First-principles data

PdAuAgCu in P4mm, (110) surface, 6.1 Å film / PET-MAD-S 1.6 (machine-learned potential) / surface formation energy 1.3 J/m^2
FeO3Sr2 in Immm, (0 1 0) facet, slab thickness = 7.6 Å / HSE06 (remark: doubtful: it includes the strain energy of another functional's geometry) / surface formation energy 1.3 J/m^2